First-principles data

r²SCAN+rVV10 shifted to the HSE06 gap predicts that Cs2GdScS4 (space group P-3m1) has an onset of direct absorption at 1 per μm of 3.43 eV, a calculated onset above band gap of 0.56 eV, an onset of direct absorption at 10 per μm of 3.55 eV, a direct absorption at 589 nm of 0.00 per μm and an efficiency of an ideal solar cell 0.5 μm thick by direct absorption of 1.8 %. r²SCAN shifted to the HSE06 gap predicts that MgCoIO6 (space group P312) has an onset of direct absorption at 1 per μm of 4.60 eV, a calculated onset above band gap of 0.73 eV, an onset of direct absorption at 10 per μm of 4.77 eV, a direct absorption at 589 nm of 0.00 per μm and an efficiency of an ideal solar cell 0.5 μm thick by direct absorption of 0.0 %. r²SCAN shifted to the HSE06 gap gives Ti3Bi2Sm2O12 (space group I4/mmm, no. 139) (remark: 4f levels left out) an onset of direct absorption at 1 per μm of 4.60 eV, a calculated onset above band gap of 0.94 eV, an onset of direct absorption at 10 per μm of 5.07 eV, a direct absorption at 589 nm of 0.00 per μm and an efficiency of an ideal solar cell 0.5 μm thick by direct absorption of 0.0 %. r²SCAN+U shifted to the HSE06 gap predicts that CeFeP2O8 (space group P-3, no. 147) has an onset of direct absorption at 1 per μm of 2.84 eV, a calculated onset above band gap of 0.05 eV, an onset of direct absorption at 10 per μm of 4.84 eV, a direct absorption at 589 nm of 0.00 per μm and an efficiency of an ideal solar cell 0.5 μm thick by direct absorption of 1.9 %.